Calculated properties

Within RPBE, oxygen interstitial at the Σ75 asymmetric grain boundary (3 -4 0)/(2 -11 10) in face-centered cubic rhodium, misorientation angle 52.2° (MLFF-screened site, rank 3 out of 164 counting from the most stable, areal solute concentration 0.92 atoms/nm²) (remark: not checked against measurements) is found to have a segregation energy from its most stable site in bulk Rh (negative if bound) of -1.43 eV.